DFT results

compound  space group  case  theory  density of states within about 0.2 eV of the Fermi energy [states/eV per atom]
Ta$_{2}$Nb$_{3}$Ru  Cmmm, #65  (010) surface plane, 13.6 Å thin film  BEEF-vdW  0.875